Calculated properties

We ran rev-vdW-DF2 on an antiparallel bilayer of GaSe sliding from AbbA BaaB to AbbA CbbC stacking (stacking notation starts at the bottom, capitals mark anions) (remark: not checked against measurements) and found that its lattice constant (fixed at the lone layer's) is 3.783 Å. We ran harmonic transition-state theory on RPBE//rev-vdW-DF2 on CH₃OH(ads) → CH₂OH(ads) + H(ads) on the Ni(111) surface and found that its log10 of the forward rate constant in s⁻¹ (200 °C) is 4.5, its log10 of the forward rate constant in s⁻¹ (300 °C) is 5.9, its log10 of the forward rate constant in s⁻¹ (400 °C) is 6.9, its log10 of the backward rate constant in s⁻¹ (300 °C, per site at unit coverages) is 9.5 and its log10 of the reaction probability per collision from the gas (300 °C) is -10.5. When Ge on Al's site next to N on O's site in alpha-Al2O3 in R-3c (charge 0, C1 symmetry) is calculated with RPBE at r2SCAN's lattice, the bond length N-Ge (at the defect) is 1.787 Å. When bcc Mo with interstitial O at its asymmetric 48.9° Σ51 grain boundary (1 4̄ 0)/(1̄0 2̄ 7) (ML-potential energy ranking 49 of 121 (1 = lowest energy), solute loading 0.81 atoms per nm²) is calculated with r²SCAN, the shortest O-Mo distance is 2.04 Å, the Bader charge of the O solute is -1.27 e and the Voronoi volume of the O solute is 10.3 Å³. When interstitial Cu in 4H-SiC in P63mc (4H polytype, charge +1, atom: Cu with 4 C at 1.96 to 1.97 Å and 6 Si at 2.30 Å, part of the defect) is calculated with HSE06 ΔSCF on r2SCAN geometries (remark: such values missed their lab check, which had only other elements), the core-level Cu 2p binding-energy shift (relative to Cu on Si's site at charge -3) is 4.98 eV. When the electron-induced ion-pair dissociation of gaseous CF₃OCHF₂ into CF₃⁺ and CHF₂O⁻ (parent molecule: difluoromethyl trifluoromethyl ether) is calculated with CCSD(T)//ωB97X-D3(BJ) (remark: not checked against measurements), the thermochemical threshold energy at 0 K is 9.81 eV. We ran r²SCAN on substitutional ruthenium on the carbon site (RuC) in Ti₂AlC in #194 and found that its Bader charge of Ru is -1.33 e, its magnetic moment of Ru is 0.0 μB, its relaxation volume is 12.6 Å³, its shortest Ru-Ti distance is 2.22 Å and its shortest Ru-C distance is 2.30 Å. We ran r²SCAN on an O vacancy (charge +1; the missing O was bonded to 4 In; nearest metals In at 2.2 Å, In at 2.2 Å, In at 2.3 Å, In at 2.7 Å and In at 3.8 Å) in amorphous indium gallium zinc oxide with an atomic ratio of In:Ga:Zn = 4:1:1 (remark: not checked against measurements; a learned potential made the glass; it may ionize in a larger cell; this form is never the stable one in HSE06) and found that its standard deviation of the whole ESR pattern from In, Ga and H hyperfine splittings is 187.9 mT, its standard deviation of the whole ESR pattern from In, Ga and H hyperfine splittings (without the nucleus that adds most) is 95.2 mT and its participation ratio of the spin (as a share of a cell of about 170 atoms) is 0.120. When the reaction Si-CH3 + CH3OH → Si-OCH3 + CH4 of one molecule with one Si-CH3 bond in hydrogenated amorphous silicon carbonitride (SiCN:H) with 39% H (modelled as Si36N22C28H54) (at one 1.86 Å bond picked as typical, with the attacked Si bonded to 3 N and 1 C, and the leaving C to 3 H and 1 Si at angles of 109°, 112° and 113° to the bond) is calculated with r2SCAN+rVV10 (remark: the glass is a bond-switching model), the zero-point correction to the energy of the molecule beside the bond before it reacts (relative to the free gas and the empty glass) is 0.03 eV, the zero-point correction to the transition-state energy (relative to the free gas and the empty glass) is -0.07 eV and the zero-point correction to the reaction energy (from the free gas and the empty glass, with the by-product removed to the gas) is -0.03 eV. We ran HSE06 on r2SCAN geometries on a Zn atom (bonded to 4 O; 2.66 Å from the defect) at interstitial H (charge -1; as H on metal; nearest metals Ga at 1.6 Å, Ga at 1.8 Å, Ga at 2.6 Å, Zn at 2.7 Å and Zn at 3.4 Å) in InGaZnO₄ (amorphous, low density, 5.24 g/cm³) (remark: such values missed their lab check; a learned potential made the glass; usually not the lowest form at this charge) and found that its quadrupole coupling C_Q of ⁶⁷Zn is 20.6 MHz. When SiCl₃CH₂CHCH₂ on Si-terminated CoSi₂(111) is calculated with rev-vdW-DF2, the zero-point energy change on adsorption is 0.02 eV, the net Bader charge on the adsorbate is -1.12 e, the work function change on adsorption (one adsorbate per 1.12 nm²) is -0.13 eV and the highest harmonic wavenumber of the adsorbate is 2952 cm-1. We ran a collision-limit estimate on ωB97M(2)//PBE0-D3(BJ) on the gas-phase reaction Sc(iPr-amd)3 → Sc(iPr-amd)2 + iPr-amd (iPr-amd: N,N'-diisopropylacetamidinato) (remark: not checked against measurements) and found that its log10 of an upper bound on the high-pressure rate constant in s⁻¹ (200 °C) is -31.1, its log10 of an upper bound on the high-pressure rate constant in s⁻¹ (300 °C) is -21.7 and its log10 of an upper bound on the high-pressure rate constant in s⁻¹ (400 °C) is -15.2.